First-principles data

According to GGA-PBE, HfGeSn2O8 (Immm) (remark: doubtful) has a mean electronic relative permittivity of 4.727 and a long-wavelength refractive index (mean over directions) of 2.174.
According to LDA+SOC, a two-dimensional structure of ordered GeSe0.5S0.5 has an electron affinity of 3.73 eV.
At the r²SCAN level, a (001)-oriented surface of CaAg (#63) (9.1 Å thick) shows a work function of 3.12 eV.
According to HSE06@PBE, a (100)-oriented surface of Si2CN4 (#41) (13.8 Å thick) has an ionization energy of 7.47 eV.
At the HSE06@PBE level, a (010)-oriented surface of CsInSe3 (#14) (11.8 Å thick) shows an electron affinity of 2.74 eV.
At the GGA-PBE level, the (11-20) surface of AlWCN (P3m1) (9.4 Å film) shows a work function of 4.13 eV.
Experiment gives Co (β (HCP), P63/mmc) a mean surface energy of 2.1 J/m². At the WC level, a (0001)-oriented surface of hcp cobalt (#194) (6.0 Å thick) (remark: doubtful: it includes the strain energy of another functional's geometry) shows a surface energy of 2.54 J/m2.
At the GGA-PBEsol level, TiIrSi2 (#11) shows a lattice constant a of 4.642 Å, a lattice constant b of 3.991 Å, a lattice constant c of 6.108 Å, a density of 8.815 g/cm³, a mean distance to the nearest neighbour of 2.427 Å and a β of the conventional cell of 99.50 °.
At the PW91 level, a sheet of HfVS4 shows a density of states within about 0.4 eV of the Fermi level of 0.433 states/eV per atom, a spin polarisation near the Fermi level of 88.57 % and a largest spin moment on one atom of 1.204 μB.
At the HSE06 level, SrNbO3 (#62) shows a theoretical band gap of 0.00 eV.
At the r²SCAN level, a (010)-oriented surface of Pb6SeS5 (#12) (19.2 Å thick) shows an electron affinity of 3.98 eV.
Experiment gives Bi2Te3 (R-3m) a formation enthalpy of -77.38 kJ/mol (273 K, metal solution calorimetry). At the PBE+D3 level, bismuth telluride (Bi2Te3) (#166) (remark: doubtful: it includes the strain energy of another functional's geometry) shows an energy of formation of -0.24 eV/atom.
In experiments on ZnO (P63mc), the ionisation energy is 7.82 eV (photothreshold). According to PBE0@PBE, a (110)-oriented surface of zincblende zinc oxide (9.7 Å thick) has an ionization energy of 7.82 eV.
At the PET-OMAD-S (machine-learned potential) level, the (10-10) surface of Ti3CN2 (P-3m1) (10.4 Å film) shows a surface energy of 3.51 J/m2.
According to GGA-PBEsol, a (10-10)-oriented surface of In6PSb5 (#164) (7.3 Å thick) (remark: doubtful: it includes the strain energy of another functional's geometry) has a surface energy of 0.47 J/m2.
At the GGA-PBEsol level, a (010)-oriented surface of PtNiGe2 (#26) (11.9 Å thick) shows a density of states within about 0.2 eV of the Fermi level of 0.510 states/eV per atom.
At the HSE06 level, a two-dimensional structure of zirconium pentatelluride (ZrTe5) (remark: doubtful: the step to a band edge, which was taken from another method's bands, may not hold here) shows a theoretical band gap of 0.00 eV.
According to optB88-vdW, a substitutional B impurity at the C site in HfZr3CN3 (#156) (1 of 4 replaced) (remark: doubtful: it includes the strain energy of another functional's geometry) has a substitution energy of 1.36 eV.
When Cu (Fm-3m) is measured, the mean surface energy is 1.67 J/m² (solid-vapour, used for boundary data at 1065 C). According to PET-OMAD-S (machine-learned potential), the (0001) surface of hcp Cu (P63/mmc) (8.3 Å film) has a surface energy of 1.63 J/m2.
According to r2SCAN+D3(BJ), the neutral S vacancy (site 5 of 5) in ordered MoTe0.75S1.25 (#1) (24 atoms/cell) has a mean outward shift of the defect site's first shell of neighbours of -0.016 Å and a largest shift of a host atom of 0.116 Å.
According to r²SCAN, a (11-20)-oriented surface of InGaAlAs3 (#156) (8.2 Å thick) (remark: doubtful: it includes the strain energy of another functional's geometry) has a surface energy of 0.65 J/m2.
According to PET-MAD-S 1.6 (machine-learned potential), CrB-type YGe has an energy of formation of -0.99 eV/atom.
At the GGA-PBE level, Cs4BaBr6 (R-3c) shows a mean electron mass of 0.37 m_e.
According to GGA-PBE, ordered Hf0.5Zr0.5N (#187) has a lattice constant a of 3.171 Å and a lattice constant c of 5.470 Å.
According to r²SCAN, a (100)-oriented film of Fe2Ni3 (~7 Å thick ({211} of the parent cubic lattice), outermost Ni replaced by Pt) has a net moment of 1.58 μB/atom.
Measurements on BN (hexagonal, P63/mmc) find a band gap of 5.9 eV (monolayer, 298 K, approximate value). At the rev-vdW-DF2 level, a two-dimensional structure of boron nitride (BN) (#42) (N = 4 layers) shows a theoretical band gap of 3.65 eV.
According to PET-OMat-S (machine-learned potential), ordered NiGe0.5Si0.5 (#26) has a lowest optical phonon at the zone centre (negative if imaginary) of 121.3 cm⁻¹.
According to GGA-PBE, N substituting for O (site 3 of 3) in β-Ga2O3 (C2/m) (1 in 18) (remark: doubtful: it includes the strain energy of another functional's geometry) has a substitution energy of 4.12 eV.
According to r²SCAN, a (11-20)-oriented surface of RbScO2 (#194) (6.6 Å thick) has an ionization energy of 3.50 eV.
At the PET-OMAD-S (machine-learned potential) level, In3GaN3As (#8) shows a longitudinal speed of sound in a polycrystal of 4.807 km/s, a transverse speed of sound in a polycrystal of 2.436 km/s and an elastic Debye temperature of 315.6 K.
At the vdW-DF-cx level, a neutral Ni vacancy in Cu7Ni (Fm-3m) (32-atom cell, Ni-rich) (remark: doubtful: it includes the strain energy of another functional's geometry) shows a defect formation energy of 1.45 eV.
According to GGA-PBE, a (11-20)-oriented surface of β-tellurium trioxide (12.6 Å thick) has an ionization energy of 8.59 eV.